ZnFeSe2 (P-4m2); r2SCAN+rVV10 (remark: not the ground state); ΔH<sub>f</sub>: -0.37 eV atom⁻¹
HfRuCoGa (F-43m); mBEEF; ΔH<sub>f</sub>: -0.67 eV atom⁻¹
Sr4H3F5 (P-43m); r²SCAN; ΔH<sub>f</sub>: -2.90 eV atom⁻¹
CaSnTeO<sub>6</sub> (P312); GGA-PBEsol; ΔH<sub>f</sub>: -1.84 eV atom⁻¹
Al4Pt2GaGe (P-6m2); BLYP (remark: doubtful: it includes the strain energy of another functional's geometry); ΔH<sub>f</sub>: -0.31 eV atom⁻¹
Hg<sub>4</sub>SeTe<sub>3</sub> (P3m1); r²SCAN; ΔH<sub>f</sub>: -0.20 eV atom⁻¹
Lu<sub>2</sub>Si<sub>2</sub>S<sub>7</sub> (C2/m); HSE (remark: doubtful: it includes the strain energy of another functional's geometry); ΔH<sub>f</sub>: -1.24 eV atom⁻¹
Ba3NiO4 (I4/mmm); GAM; ΔH<sub>f</sub>: -1.71 eV atom⁻¹